Calculated properties

Formula & Space group & System & Method & Remark & Result \\
\hline
aluminium sulfide (Al2S3) & Cm & - & HSE06 & - & cell volume per atom 22.0 Å^3/atom \\
Tl2HfBr2I4 & C2/m & - & vdW-DF2 & without LO-TO splitting & highest phonon wavenumber at q = 0 (without LO–TO splitting) 181 cm-1 \\
In2Ga5Sb7 & I-4m2 & Hg_{Ga} center (site 2 of 3), 1-in-10 replacement & SevenNet-l3i5 (machine-learned potential) & - & substitution energy E_sub 0.19 eV \\
K2NiO2(110) & I4/mmm & t_film = 8.3 Å & HISS & doubtful: it includes the strain energy of another functional's geometry & surface energy per unit area 0.20 J/m^2 \\
MgScIrPt & P4mm & V_{Mg}[0] center, 32 atoms/cell & TM & - & D(E) averaged from about 0.4 eV below to about 0.4 eV above E_F 0.287 states/eV per atom \\
CdZnGeO4 & Cm & V_{Cd}[0] center (5-fold site), 28 atoms/cell & AM05 & - & net spin magnetization integrated over the cell 1.997 Bohr magnetons; maximum spin magnetic moment on a single atom 0.357 Bohr magnetons \\
Y3MnAl3Si2(10-10) & P-62m & t_film = 17.7 Å & PBEsol+DMFT & not the ground state & long-time d-shell moment in the paramagnet (maximum over sites) 2.521 Bohr magnetons; largest instantaneous d-electron local moment 2.910 Bohr magnetons \\
Zr3Pt3AlGa2 & Amm2 & - & PET-OMAD-S (machine-learned potential) & - & bulk elastic modulus 154 GPa \\
PdAl4Si(110) & I41/amd & t_film = 10.5 Å & r2SCAN+SOC & - & electron work function 4.45 eV \\
1T-niobium disulphide & - & Mg_{Nb} center, x_Mg = 25% & GFN1-xTB (tight binding) & doubtful: it relaxed to a cell whose proportions differ from the given one's by over 8% & D(E) averaged from about 0.4 eV below to about 0.4 eV above E_F 0.842 states/eV per atom \\
cadmium diphosphide (CdP2) & Pna21 & B_{P} center (site 2 of 2), 1-in-16 replacement & LDA & doubtful: it includes the strain energy of another functional's geometry & substitution energy E_sub 1.90 eV \\
IrRhGe4(010) & I41/amd & t_film = 8.3 Å & HSE03+SOC & - & calculated E_gap 0.00 eV \\
SnSSe & R3m & - & r2SCAN & - & a-axis lattice constant 7.566 Å; c-axis length 18.48 Å \\
Ca2Zn2SO3 & Pmm2 & - & WC & - & harmonic average of the effective mass of holes over crystal directions 0.477 m₀ \\
SnW2MoS8 & Pmm2 & P_{S} center (next to 1 Mo and 2 W), 1-in-16 replacement & r2SCAN & - & D(E) averaged from about 0.4 eV below to about 0.4 eV above E_F 0.268 states/eV per atom \\
BGO (Bi4Ge3O12) & I-43d & As_{Bi} center, 1-in-8 replacement & r2SCAN+D3(BJ)-ATM & - & substitution energy E_sub 0.83 eV \\